formula & symmetry & system & theory & remark & result \\
\hline
double perovskite Sr$_{2}$MgMoO$_{6}$ & I4/m & point defect $\mathrm{Mo_{Mg}}$ & r²SCAN with HSE06 band edges & further charges may be stable & zero phonon line (hole capture at charge +3) 3.00 eV; relaxation energy (hole capture at charge +3) 1.24 eV; mean phonon energy (hole capture at charge +3) 78 meV; lower bound on the Huang Rhys factor (hole capture at charge +3) 16.0; classical barrier to nonradiative capture (hole capture at charge +3) 0.62 eV; emission peak if radiative (hole capture at charge +3) 1.75 eV \\
(0001) trigonal PtCuSn$_{2}$ surface & P$\bar{3}$m1 & outermost layer Sn, subsurface Pt & DFT (r2SCAN) & - & work function 4.00 eV \\
stannite Cu2CdGeSe4 & I-42m & (101) surface, ending in half a plane of Cd over Se & DFT (r2SCAN) & - & outer atoms move out from slab middle (Cd) -1.30 Å \\
orthorhombic MgBeO$_{2}$ & Pna2$_{1}$ & point defect $\mathrm{H_{i}}$ & hybrid DFT (HSE06) & - & transition level above valence band (+1/-1) 4.63 eV; transition level below conduction band (+1/-1) 1.93 eV \\
(001) orthorhombic CeOs$_{2}$B$_{2}$ surface & Fddd & outermost layer Os, subsurface CeB$_{2}$ & DFT (r2SCAN) & - & moment within spheres of topmost atoms (Ce) 0.72 μB \\
YNb$_{0.35}$Ta$_{0.65}$O$_{4}$ & C2/c & random alloy & hybrid DFT (HSE06) & - & gaps to the conduction edge at other points (near k = (0.01, 0.11, 0.35)) 5.42 eV; gaps to the conduction edge at other points (near k = (0, 0.85, 0)) 5.49 eV; gaps to the conduction edge at other points (near k = (0.77, 0, −0.37)) 5.52 eV; gaps to the conduction edge at other points (near k = (0.21, 1, −0.29)) 5.57 eV \\
(001) monoclinic La$_{2}$N$_{2}$Se surface & C2/c & outermost layer N, subsurface La, from the bulk band edges & hybrid DFT (HSE06) & - & electron affinity 2.83 eV \\
(001) orthorhombic Y$_{3}$Ag$_{2}$Al$_{3}$ surface & Cmcm & outermost layer Y, subsurface Ag & DFT (r2SCAN) & - & work function 3.22 eV \\
monoclinic ordered Hf$_{0.5}$Zr$_{0.5}$Se$_{2}$ & C2/m & - & r²SCAN+rVV10 & - & energy above hull 10 meV/atom; cohesive energy 5.46 eV/atom; density 6.21 g/cm³; formation energy with spin-orbit coupling -1.547 eV/atom \\
(131) monoclinic Sr$_{6}$Te$_{3}$SeS$_{2}$ surface & C2/m & outermost layer Sr$_{6}$Te$_{3}$SeS$_{2}$, subsurface Sr$_{6}$Te$_{3}$SeS$_{2}$ & r²SCAN+rVV10 & - & outer atoms move out from slab middle (Sr) -0.07 Å; outer atoms move out from slab middle (Te) 0.18 Å; outer atoms move out from slab middle (S) -0.12 Å; outer atoms move out from slab middle (Se) -0.03 Å \\
(11$\bar{2}$0) trigonal KAlSiO$_{4}$ surface & P31c & outermost layer O, subsurface KAlSiO, from the bulk band edges & hybrid DFT (HSE06) & - & ionization potential 8.88 eV \\
HoH2 & Fm-3m & (100) surface, ending in half a plane of Ho over 2 H & DFT (r2SCAN) & - & surface energy 2.06 J/m² \\
alpha-PbO & - & point defect $\mathrm{C_{O}}$ & DD-RSH-CAM & further charges may be stable & transition level above valence band (+4/+3) 0.49 eV; transition level below conduction band (+4/+3) 1.88 eV; transition level above valence band (+3/+2) 1.19 eV; transition level below conduction band (+3/+2) 1.18 eV; transition level above valence band (+2/-1) 1.64 eV; transition level below conduction band (+2/-1) 0.73 eV \\
(110) L12 LiAl$_{3}$ surface & - & outermost layer a half-occupied layer of LiAl, subsurface 2 Al & DFT (r2SCAN) & - & outer atoms move out from slab middle (Li) 0.15 Å; outer atoms move out from slab middle (Al) -0.11 Å \\
sinoite (Si$_{2}$N$_{2}$O) & - & $\mathrm{O_{N}}$-$\mathrm{O_{N}}$ associate & hybrid DFT (HSE06) & shallow levels aren't counted & highest stable charge 2 e; lowest stable charge -2 e \\
(110) monoclinic MgMnSi$_{2}$O$_{6}$ surface & C2/c & outermost layer O, subsurface Mn, from the bulk band edges & r²SCAN+U & - & electron affinity 2.88 eV \\